Computed values

formula & symmetry & case & theory & remark & result \\
\hline
alpha-quartz SiO2 & P3221 & F on O's site next to a vacancy of Si, charge -1 & r²SCAN & such values missed their lab check & O 1s XPS binding energy shift from the pristine host (initial-state approximation, one atom 3.6 Å away from the defect center) -0.85 eV; initial-state O 1s core-level binding-energy shift relative to the perfect crystal (single atom 3.9 Å from the defect center, lower value of the 2 inequivalent sites at that distance) -1.98 eV; initial-state chemical shift of the oxygen 1s binding energy, referenced to the perfect lattice, for the atom with the higher value of 2 distinct kinds lying 3.9 Å from the centre of the defect -1.38 eV; O 1s XPS binding energy shift from the pristine host (initial-state approximation, one atom 4.0 Å away from the defect center) -1.74 eV; O 1s XPS binding energy shift from the pristine host (initial-state approximation, one atom 4.2 Å away from the defect center) -0.52 eV; O 1s XPS binding energy shift from the pristine host (initial-state approximation, one atom 5.3 Å away from the defect center) -1.85 eV \\
amorphous InGaZnO4 with a low mass density of 5.24 g cm⁻³ & - & O atom (bonded to 1 In, 1 Ga and 1 Zn; 3.60 Å from the defect) at interstitial H (charge +1; as a hydroxyl; nearest metals Zn at 2.4 Å, In at 2.6 Å, In at 2.9 Å, In at 3.1 Å and Ga at 3.2 Å) & r²SCAN & such values missed their lab check; a learned potential made the glass & NQCC C_Q for ¹⁷O 5.01 MHz; η_Q 0.43 \\